Calculated properties

Compound & Symmetry & Case & Method & Remark & Result \\
\hline
coherent epitaxial Pd film on Au(100) & - & 2 monolayers & r2SCAN+rVV10 & - & work function 5.10 eV; shortest distance from the first layer to substrate Au 2.80 Å; Bader charge per atom of the first layer 0.06 e; magnitude of the top layer's Hirshfeld spin moment per atom 0.28 μB; top layer's d-band centre relative to the Fermi level -1.58 eV \\
LiPtAl$_2$ & Fm$\bar{3}$m & r2SCAN structure & LAK + Boltzmann transport with a constant relaxation time & the same calculation in r2SCAN missed its lab check on Hall coefficients for a constant mean free path & ordinary weak-field Hall coefficient at 295 K (negative if electron-like) 1.79 ×10⁻¹⁰ m³/C \\
O2 adsorbed on Ir(111) precovered with 2.9 CH2CHCH2 per nm² & - & 1.03 nm² cell & RPBE//rev-vdW-DF2 & the same calculation in rev-vdW-DF2 missed its lab check on clean surfaces & adsorption energy (negative if bound) -0.84 eV; change in adsorption energy from the clean surface (positive if weaker) 0.03 eV \\
amorphous In-Ga-Zn oxide (In:Ga:Zn = 3:1:2) & - & Ga atom (bonded to 5 O; 3.82 Å from the defect) at an O vacancy (charge +2; the missing O was bonded to 3 In and 1 Zn; nearest metals In at 2.4 Å, In at 2.5 Å, In at 2.6 Å, Zn at 2.8 Å and In at 3.5 Å) & DFT-r2SCAN & such values missed their lab check; a learned potential made the glass & quadrupole coupling C_Q of ⁷¹Ga -13.3 MHz; field-gradient asymmetry η 0.20 \\
non-crystalline In-Zn oxide of metal composition In:Zn = 1:3 & - & Zn atom (bonded to 4 O; 2.81 Å from the defect) at an O vacancy holding one H (charge -1; as H on metal; the missing O was bonded to 1 In and 3 Zn; nearest metals Zn at 1.5 Å, Zn at 1.8 Å, In at 2.0 Å, Zn at 2.5 Å and Zn at 3.1 Å) & DFT-r2SCAN & not checked against measurements; a learned potential made the glass; it may ionize in a larger cell; metals trap two of the electrons, and in HSE06 such forms are almost never as stable as charge +1; without the cell's charged background, about 0.2 eV higher per unit of positive charge; with the core hole its sign may differ & initial-state Zn 1s binding-energy shift (relative to its element's mean in the defect-free film) 0.01 eV; initial-state Zn 1s binding-energy shift (relative to the same atom without the defect) 0.00 eV \\
gaseous SnCl4(OH2)⁻ & - & doublet, in loosely held pieces, anion of: aquatetrachlorotin & ωB97X-D3(BJ) & - & shortest Sn-Cl distance 2.374 Å; Sn-O distance 4.252 Å \\
bare molybdenum(110) & - & tris(dimethylamino)(methyl)silane adsorbed, 1.12 nm² cell & r2SCAN+rVV10 & - & shortest distance from the molecule's N to the surface's Mo 2.36 Å; elongation of the molecule's most stretched Si-N bond on adsorption 6 %; net Bader charge of the adsorbed molecule -0.26 e \\
an O vacancy with added H near the interface of amorphous HfO2 on amorphous In3GaZn2O8 & - & 0.1 Å into the amorphous HfO2 from interface 1 & DFT-r2SCAN & one site in one model; a lower structure may be missing; the passivant doesn't stay bonded at the defect; includes a wider rearrangement of the stack; not checked against measurements & binding energy (positive if bound) relative to interstitial H 5.6 Å into the amorphous HfO2 (Fermi level at the VBM of amorphous In3GaZn2O8) 0.85 eV; binding energy (positive if bound) relative to interstitial H 5.6 Å into the amorphous HfO2 (Fermi level at the CBM of amorphous In3GaZn2O8) 0.85 eV \\
ZrO$_2$ with the monoclinic P21/c structure, In acceptors on 6.25% of the cation sublattice, O-site vacancies (1.56%) providing charge compensation & - & clamped to the polar phase's (001) plane at -2% biaxial strain, in its own lowest orientation, one quasi-random Zr30In2O63 cell & HSE06 on r2SCAN+rVV10 geometries & not checked against measurements & calculated band gap (counting any defect levels) 4.9 eV \\
bare Si(100) in the p(2×2) buckled-dimer reconstruction & - & surface Si atom (bonded to 3 Si, and to Cl of the adsorbate; 0.3 Å below the adsorbate-free surface's top heavy atom) beside reacted HCl (split into Cl (on Si) and H (on Si)), coverage 0.85 per nm² & r2SCAN on r2SCAN+rVV10 geometries & other products may be lower & Bader charge of Si (ground state) 0.68 e; Bader charge of Si (with the core hole, counting its charge) -0.52 e \\
gaseous NF2Br & - & name: bromodifluoroamine & ωB97M-V//ωB97X-D3(BJ) & not checked against measurements & adiabatic ionization energy 10.79 eV; vertical electron affinity 0.51 eV; adiabatic electron affinity (the anion is in loosely held pieces) 2.46 eV \\
gas-phase reaction Mo(CO)5(CNMe) → Mo(CO)5 + CNMe & - & CNMe: methyl isocyanide & a collision-limit estimate on ωB97M-V//PBE0-D3(BJ) & not checked against measurements & log10 of an upper bound on the high-pressure rate constant in s⁻¹ (200 °C) -0.7; log10 of an upper bound on the high-pressure rate constant in s⁻¹ (300 °C) 2.6; log10 of an upper bound on the high-pressure rate constant in s⁻¹ (400 °C) 5.0 \\
gas-phase reaction ReF6 → ReF5 + F & - & - & ωB97M(2)//PBE0-D3(BJ) & spin-orbit coupling is treated only roughly & bond dissociation enthalpy at 298 K 384.2 kJ/mol \\
SiC (polytype 3C, space group F-43m, dopant Al, C-site dopant occupancy 3.12%, concentration 1.5×10²¹ cm⁻³) & - & periodic array of neutral dopants, at the undoped r2SCAN lattice, no spin-orbit coupling & HSE06 on r2SCAN geometries & not checked against measurements; one dopant per cell can't show mixed charge states & number of free carriers per dopant in the host's bands 0.00 \\
Mg substituting for one Si atom at a depth of 1.9 Å in Si-terminated PtSi(011) & - & axes b < a < c & rev-vdW-DF2 & this method missed its lab check on pure metals & substitution energy (Mg taken from solid Mg, Si returned to solid Si) 0.06 eV; segregation energy (from the like site 5.1 Å deep, negative if this site is favored) 0.52 eV \\
[Hf(C$_2$O$_4$)$_2$(H$_2$O)$_4$] in aqueous solution & - & square antiprismatic, singlet, ligand bound by 4 carboxyl O; ligand, in any protonation state: oxalate & B3LYP-D4/C-PCM with no outer waters & - & shortest bond length from Hf to the ligand's carboxyl O 2.140 Å; longest bond length from Hf to the ligand's carboxyl O 2.173 Å; shortest bond length from Hf to water 2.279 Å; longest bond length from Hf to water 2.295 Å \\
amorphous SiO$_2$ with 4.1 OH/nm² & - & reaction [C2H3O2]* + Ru(EtCp)(dmpd) → dmpd* + [C2H3O2]Ru(EtCp)* (Ru(EtCp)(dmpd) = (2,4-dimethylpentadienyl)(ethylcyclopentadienyl)ruthenium) at a full inhibitor layer of acetic acid (bound by AcOH + OH* → C2H3O2* + H2O; 3.4 per nm²), 1.45 nm² cell, gas at 10 Pa & transition-state theory on ωB97M-V//r2SCAN+rVV10 & not checked against measurements; a higher saddle may lie on the way; crowded by its periodic images; from a constrained structure, not a true saddle; one patch of a glass that a learned potential made; the slab has a lower form; with estimated vibrations & log10 of the net rate per site in s⁻¹, ignoring competing reactions (150 °C) -27.7; log10 of the net rate per site in s⁻¹, ignoring competing reactions (250 °C) -22.7; log10 of the net rate per site in s⁻¹, ignoring competing reactions (350 °C) -19.3 \\
gaseous WO(NMe2)4 & - & - & PBE0-D3(BJ) & - & W-O distance (centre to ligand) 1.709 Å; shortest W-N distance (centre to ligand) 1.969 Å; longest W-N distance (centre to ligand) 2.017 Å; intrinsic atomic orbital charge on the central W 1.70 e; Bader charge on the central W 2.76 e \\
Al(acac)(CH$_3$)$_2$* on Al/Ir-terminated IrAl(110) & - & acac: acetylacetonate & RPBE//rev-vdW-DF2 & the same calculation in rev-vdW-DF2 missed its lab check; a bond is so stretched that an adsorbate may be little more than its pieces & adsorption energy (negative if bound) 0.51 eV; formation energy (against Al(s), CH4(g), H2O(g) and H2(g)) 6.30 eV \\
TiO$_2$ in the rutile structure with Ti partially replaced by La and V (1 and 1, respectively, in 8 formula units) & - & lowest arrangement found, stress-free, space group P1, the ideal rutile cell's axes a ≤ b, single domain at 0 K and fixed strain & DFT-PBEsol & the same calculation in r2SCAN+rVV10 missed its lab check; the rutile cell is partly reconstructed; the cell is polar, so this may be a frozen ferroelectric's response; undoped rutile TiO2 comes out much too soft & lowest principal static permittivity 17.2; middle principal static permittivity 38.5; highest principal static permittivity 49.5 \\
gas-phase electron-impact dissociative ionization e + RuS$_2$ → RuS⁺ + S + 2e & - & - & r2SCAN-D4//ωB97X-D3(BJ) & not checked against measurements; a ground state's spin is unsure & thermochemical threshold energy at 0 K 12.36 eV \\
MeSO3H adsorbed on hydroxylated α-Al2O3(0001), with 15.3 bridging OH per nm² & - & coverage 0.73 per nm², reacted: split into CH3SO3 (unbound) and H (on O), 1 O-H bond opened & r2SCAN+rVV10 & not checked against measurements; other products may be lower & reactive adsorption energy from the gas (negative if exothermic) -1.52 eV \\
(Ta, N) co-doped anatase TiO$_2$ (2 Ta_Ti + 2 N_O in 8 f.u.) & - & lowest arrangement found, stress-free, space group P2221 & DFT-PBEsol & not checked against measurements & lowest zone-center optical phonon (24-atom cell, no LO-TO splitting) 56 cm-1; highest zone-center optical phonon (24-atom cell, no LO-TO splitting) 1002 cm-1 \\
gaseous GeFBr2 & - & name: dibromofluorogermyl radical & ωB97M-V//ωB97X-D3(BJ) & - & change in the cation's energy on relaxing from the neutral's geometry -1.11 eV; change in the anion's energy on relaxing from the neutral's geometry -0.84 eV \\
amorphous-phase InGaZnO$_4$ & - & Ga atom (with a share of the trapped electrons; neighbours O at 1.85, 1.90 and 1.95 Å; nearest metal In at 2.68 Å; 1.79 Å from the defect) at an O vacancy (charge 0; the missing O was bonded to 1 In, 1 Ga and 2 Zn; nearest metals Ga at 1.8 Å, In at 2.3 Å, Zn at 2.5 Å, Zn at 2.5 Å and Zn at 3.2 Å) & LAK on r2SCAN geometries & such values missed their lab check; a learned potential made the glass; the sign means little, as η is near 1 & quadrupole coupling C_Q of ⁷¹Ga -24.2 MHz; field-gradient asymmetry η 0.85 \\
clean Si0.5Ge0.5(001)-2×1 & - & band of the Si-Si stretch of SiH bonded to two Cl and Si (mixed with the motion of the slab's own bonds; symmetric Si-Cl stretch of Cl bonded to Si; one mode per cell) at the reacting site after the step SiH2Cl2(g) → SiHCl2* + H* (at the two atoms of one dimer (bare Si and bare Si)), 2.5 nm² cell & rev-vdW-DF2 & the product may have lower forms & harmonic wavenumber 430 cm-1 \\
β-phase Ga$_2$O$_3$(001) with an amorphous SiO$_2$ overlayer & - & mean line of the regular Si atoms inside the amorphous SiO2 in a stack & r2SCAN ΔSCF on HSE06 geometries & one small model of the interface & core-level Si 2p binding energy (from the valence band maximum of β-Ga2O3, calibrated to one measured line) 100.50 eV \\
β-Si$_3$N$_4$ & P6$_3$/m & Mg atom occupying a Si lattice site next to interstitial H, charge 0, spin 1/2, about Cs symmetry, nucleus: H with 1 N at 1.03 Å and 1 Mg at 2.12 Å, part of the defect, 3.75 Å from the atom with the most spin & DFT-HSE06 & - & principal ¹H hyperfine value (smallest in size) -0.99 MHz; principal ¹H hyperfine value (middle in size) -1.23 MHz; principal ¹H hyperfine value (largest in size) 2.17 MHz \\
bare tungsten(110) & - & reaction Si2Cl6 → Si(SiCl3)Cl2* + Cl* at a full inhibitor layer of butanethiol (bound by BuSH → C4H9* + S* + ½ H2; 2.7 per nm²), less one molecule per cell,, 1.48 nm² cell & r2SCAN+rVV10 & not checked against measurements & reaction energy (from the separated reactants to the adsorbed products) -2.37 eV \\
HfZrO$_4$ & Pc & Al atom occupying a Zr lattice site next to a C atom occupying an O lattice site, polar orthorhombic phase, Hf and Zr in alternate (001) planes, charge +3, on the O site with 2 Zr at 2.04 to 2.16 Å and 1 Hf at 2.13 Å & DFT-r2SCAN & - & Bader charge of Hf (one atom 3.7 Å from the defect's centre) 2.67 e; Bader charge of O (one atom 3.8 Å from the defect's centre) -1.36 e; Bader charge of O (one atom 3.9 Å from the defect's centre) -1.32 e; Bader charge of O (one atom 5.4 Å from the defect's centre) -1.31 e \\
porous organosilicate glass (SiCOH) with two methyl groups to three Si (modelled as Si27C18O45H54) & - & one CO molecule, at one cell's bottleneck, centred 3.24 Å from the nearest atom of the undisturbed glass, closest contact C to H 2.95 Å, at the transition state & r2SCAN+rVV10 & the glass is a bond-switching model; what the saddle joins is unconfirmed; a lower path may be missing; the top is approximate, as no saddle converged & harmonic wavenumber of the guest with the glass held still (highest mode) 2190 cm-1; harmonic wavenumber of the guest with the glass held still (2nd highest mode) 50 cm-1; harmonic wavenumber of the guest with the glass held still (3rd highest mode) 40 cm-1; harmonic wavenumber of the guest with the glass held still (4th highest mode) 40 cm-1 \\
Si-terminated NbSi$_2$(10$\bar{1}$2) with an adlayer of NH$_3$ & - & 1.53 nm² cell & rev-vdW-DF2 & not checked against measurements; the surface itself rearranges & mean adsorption energy per adsorbate (negative if bound) (2.6 per nm²) -0.72 eV; mean adsorption energy per adsorbate (negative if bound) (3.9 per nm²) -0.60 eV \\